Task: estimate the r2SCAN+rVV10//rev-vdW-DF2 result for the reaction Ta(HN(CH3)2)(N(CH3)2)N* → Ta(N(CH3)2)N* + HN(CH3)2* on N-terminated ε-TaN(10-11) (remark: the same calculation in rev-vdW-DF2 missed its lab check).
Answer: activation barrier from the adsorbed reactant 1.33 eV

Task: estimate the RPBE//rev-vdW-DF2 result for the reaction Ir(acac)(CO)2* → Ir(CH3C(O)CC(CH3)O)(CO)2* + H* on Ir(111) precovered with 5.0 O per nm² (1.61 nm² cell, acac: acetylacetonate).
Answer: activation barrier from the adsorbed reactant 1.89 eV, reverse activation barrier from the separately adsorbed products 1.74 eV and energy of the transition state relative to the gas-phase reactant 1.58 eV

Task: estimate the r2SCAN+rVV10//rev-vdW-DF2 result for the TiSi2(131) surface step CH3CHCH3(ad) → CH3CCH3(ad) + H(ad) (Strukturbericht C54, Si/Ti-terminated, cell edges a < b < c) (remark: the same calculation in rev-vdW-DF2 missed its lab check).
Answer: activation barrier from the adsorbed reactant 0.84 eV

Task: estimate the RPBE//rev-vdW-DF2 result for the reaction CH2NCCH* → CHCNCH* + H* on Ru(10-11).
Answer: activation barrier from the adsorbed reactant 0.72 eV and energy of the transition state relative to the gas-phase reactant -2.51 eV